3R-molybdenum disulfide (#160), atomically thin sheet, 2 layers | DFT (LDA) (remark: doubtful) | conduction band minimum below the vacuum level: 4.40 eV; vs expt.: MoS2 (P63/mmc): electron affinity 4 eV
Al6P2SbAs3 (#8) | DFT-r2SCAN | mixing enthalpy with respect to Cm Al3PAs2 and Cm Al3PSb2: 16.33 meV/atom
BaCu2PAs (#107), (1 0 0) surface, 6.1 Å film | DFT-PBEsol | surface energy per unit area: 0.89 J/m^2
VCoB2 (vanadium cobalt boride) (#119), (1 0 0) surface, 7.4 Å film | DFT-r2SCAN | work function Φ: 4.58 eV
Ti2NbMoN4 (titanium niobium molybdenum nitride) (#156) | rev-vdW-DF2 | average DOS within approximately ±0.4 eV of the Fermi level: 0.545 states/eV per atom
cubic perovskite calcium titanate | PET-OMat-S (machine-learned potential) | bulk modulus: 173 GPa; vs expt.: CaTiO3 (Pnma): bulk modulus 176 GPa
Ga3PAsSb (Cm) | PBE0@PBE | calculated bandgap: 1.79 eV
Mn3CoB4 (manganese cobalt boride) (#6) | DFT-PBEsol | average volume per atom: 7.9 Å3/atom
WC-type niobium nitride (#187), (11-20) surface, 8.8 Å film | optB88-vdW | average DOS within approximately ±0.2 eV of the Fermi level: 0.571 states/eV per atom
dhcp lanthanum, (0001) surface, 21.2 Å film | AM05 | surface energy per unit area: 0.86 J/m^2
anatase-type SnO2 (I41/amd), As substituting for O, 1 in 20 | DFT-PBEsol | net μ_spin per cell: 1 Bohr magnetons | largest atomic spin magnetic moment: 0.378 Bohr magnetons
InGaMgO4 (indium gallium magnesium oxide) (#160), (11-20) surface, 8.4 Å film | DFT-r2SCAN (remark: doubtful: it includes the strain energy of another functional's geometry) | surface energy per unit area: 1.36 J/m^2
rhombohedral barium titanate, N at the O position, 1 in 21 | DFT-PBEsol | net μ_spin per cell: 1 Bohr magnetons | largest atomic spin magnetic moment: 0.515 Bohr magnetons
tetragonal silver indium sulfide, (1 1 0) surface, 6.2 Å film | HSE06@PBE | IP: 6.57 eV
MnP-type tungsten phosphide (#62) | DFT-r2SCAN | average DOS within approximately ±0.4 eV of the Fermi level: 0.437 states/eV per atom
CsI (Fm-3m), (001) surface, 7.6 Å film | HSE06@PBE | conduction band minimum below the vacuum level: 1.24 eV; vs expt.: CsI (Pm-3m): electron affinity 0.1 eV
intermetallic Ag2PdSn (#156), (11-20) surface, 7.7 Å film | DFT-r2SCAN | work function Φ: 4.15 eV
CdI2-type magnesium bromide (#164), Se at the Br position, under -0.5% of biaxial strain in the (0001) plane, 1 in 18 | DFT (LDA) (remark: doubtful: it includes the strain energy of another functional's geometry) | substitutional energy: 2.99 eV
BaCuO3 (barium copper oxide) (#194) | AM05 | magnetization M: 0.00 μ_B/atom
Cd3Se2Te (#156) | optB86b-vdW | calculated energy gap between occupied and unoccupied states: 0.030 eV
intermetallic AuCuSn2 (#156), Zn at the Cu position (site 3 of 3), 1 in 9 | MACE-MPA-0 (machine-learned potential) | substitutional energy: 0.03 eV
YNbO4 (P2/c), Zr substituting for Y, 1 in 4 | LDA+U | net μ_spin per cell: 1 Bohr magnetons | largest atomic spin magnetic moment: 0.533 Bohr magnetons
α-PbO (P4/nmm), sheet, 2 layers | GLLB-SC | calculated bandgap: 3.74 eV; vs expt.: bulk PbO (α-PbO litharge, tetragonal, P4/nmm): band gap 1.92 eV
SrCaBr2Cl2 (#160) | DFT-PBE | average electron effective mass: 0.34 m0